{"compound": "TaRuVN3", "space_group": "P3, no. 143", "method": "DFT (r2SCAN)", "V/N [Å³ per atom]": 10.4}
{"compound": "TaNi2Al3", "space_group": "P4/mmm", "method": "PET-OMat-S (machine-learned potential)", "remark": "without LO-TO splitting", "highest-frequency Γ mode without LO–TO splitting [cm-1]": 342}
{"compound": "BaHOBr", "space_group": "P6_3mc, no. 186", "method": "AFQMC", "atomization energy per atom [eV atom⁻¹]": 4.302}
{"compound": "ZrIn2Ga", "space_group": "I4/mmm, no. 139", "system": "under an applied pressure of 1 GPa", "method": "PET-MAD-S 1.6 (machine-learned potential)", "V/N [Å³ per atom]": 20.2}
{"compound": "Sc2Te", "space_group": "I4/mmm, no. 139", "system": "under biaxial strain of +3% in the (001) plane, other dimensions fixed", "method": "HISS", "mean density of states in a window of roughly ±0.2 eV centred on EF [states/eV per atom]": 0.849, "total energy per atom referenced to zero strain [meV per atom]": 21.84, "average of the two in-plane principal stresses (tension taken as positive) [GPa]": 4.787}
{"compound": "HfTiNb2Ge2", "space_group": "I4mm, no. 107", "method": "DFT-PBEsol", "elastic stiffness constant C33 [GPa]": 319.5, "elastic stiffness constant C44 [GPa]": 66.51, "Poisson's ratio (Hill)": 0.346}
{"compound": "K2NaAg3Sb2", "space_group": "R-3m, no. 166", "method": "DFT-PBEsol", "calculated direct band gap [eV]": 1.014}
{"compound": "Be2ZnCdTe4", "space_group": "Pm, no. 6", "method": "hybrid DFT (HSE06)", "calculated direct band gap [eV]": 2.502}